First-principles data

1. CaRhGe3 [I4mm], cadmium incorporated on the calcium sublattice, 1 in 5: DFT-LDA D(E) averaged from about 0.4 eV below to about 0.4 eV above EF 0.377 states/eV per atom
2. TiTa5 [P21/m], Mo substituting for Ti, 1 in 4: r2SCAN meta-GGA D(E) averaged from about 0.4 eV below to about 0.4 eV above EF 1.292 states/eV per atom
3. LaScGa6 [P4/mmm], Hg substituting for Ga (next to 8 Ga and 4 La), 1 in 24: r2SCAN+SOC D(E) averaged from about 0.4 eV below to about 0.4 eV above EF 0.420 states/eV per atom
4. Pd2CuSn [P4/mmm]: HSE06 hybrid DFT D(E) averaged from about 0.4 eV below to about 0.4 eV above EF 0.305 states/eV per atom
5. NiAl2O4 [I4_1/amd], arsenic incorporated on the aluminum sublattice, 1 in 8: DFT (PBEsol) D(E) averaged from about 0.4 eV below to about 0.4 eV above EF 0.430 states/eV per atom, spin polarisation in the vicinity of the Fermi level -86.32 %, net spin magnetic moment per cell 7.93 μB, largest on-site spin moment 1.498 μB
6. Ni8In2P [P4/mmm]: HSE06 hybrid DFT D(E) averaged from about 0.4 eV below to about 0.4 eV above EF 0.377 states/eV per atom
7. LaPd2Au [Pmma], barium incorporated on the lanthanum sublattice, 1 in 8: r2SCAN+D3(BJ) D(E) averaged from about 0.4 eV below to about 0.4 eV above EF 0.346 states/eV per atom
8. CeMnNi4 [F-43m], erbium incorporated on the cerium sublattice, 1 in 4: TM D(E) averaged from about 0.4 eV below to about 0.4 eV above EF 0.964 states/eV per atom, spin polarisation in the vicinity of the Fermi level -41.86 %, net spin magnetic moment per cell 22.95 μB, largest on-site spin moment 3.827 μB